crystal & method & remark & rate per path of descending the step by a hop (25 °C) [s⁻¹] & rate per path of descending the step by a hop (100 °C) [s⁻¹] & rate per path of descending the step by a hop (250 °C) [s⁻¹] & rate per path of descending the step by a hop (400 °C) [s⁻¹] \\
\hline
isolated Nb(ads) at step B (triangular microfacet) of Ir(111) & transition-state theory on PBEsol with r2SCAN+rVV10's prefactor & the same calculation in r2SCAN+rVV10 missed its lab check on barriers & 0.018 & 13 & 22000 & 1.4e+06 \\
lone Mn adatom at a square-microfaceted A step on Os(0001) & transition-state theory on r2SCAN+rVV10 & this method missed its lab check on barriers & 1.5e+08 & 1.1e+09 & 9.9e+09 & 3.4e+10 \\
single Pt adatom at a step running parallel to the close-packed rows of Pt(100) & transition-state theory on r2SCAN+rVV10 & this method missed its lab check on barriers; the program warned about an electronic state & 1.7e-09 & 3e-05 & 2.1 & 1000 \\
a single Zn adatom at a close-packed step of Al(100) & transition-state theory on RPBE with r2SCAN+rVV10's prefactor & the same calculation in r2SCAN+rVV10 missed its lab check on barriers & 61000 & 2.5e+06 & 1.7e+08 & 1.8e+09 \\
a single Al adatom at an A step (with a square microfacet) of Ag(111) & transition-state theory on RPBE with r2SCAN+rVV10's prefactor & the same calculation in r2SCAN+rVV10 missed its lab check on barriers; the adatom is metastable, as it's lower once it enters or rearranges the surface & 1e+07 & 1.3e+08 & 2.4e+09 & 1.2e+10 \\